Computed values

Crystal & Symmetry & Theory & Result \\
\hline
Ba14Rh3Au6 & Cm, No. 8 & DFT-r2SCAN & Fermi-level DOS including spin-orbit effects 0.63 per eV per atom \\
α-ZrSi & Pnma & DFT-r2SCAN & mean Bader charge on zirconium atoms 1.34 e; mean Bader charge on silicon atoms -1.34 e \\
Ba8Al3 & P-1 & DFT-r2SCAN & first-neighbor distance r(Ba–Al) 3.51 Å \\
La2Cu3AuAl4 & P-4m2 & DFT-r2SCAN & volume 19.2 A^3/atom \\
Fe14GaGe & Cmmm & DFT-r2SCAN & volume 12.0 A^3/atom \\
La2Pd3Al2 & Cmcm, No. 63 & DFT-r2SCAN & width of the hyperbolic region 0.00 eV; average imaginary part of the interband relative permittivity (800–2500 nm) 34 \\
FeCo2Rh9 & P4/mmm & DFT-r2SCAN & μ_Fe 3.39 μ_B; μ_Co 2.32 μ_B \\
Mn3Cr2Ge3O12 & Ia-3d, No. 230 & DFT-HSE06 & computed minimum direct energy gap 3.65 eV \\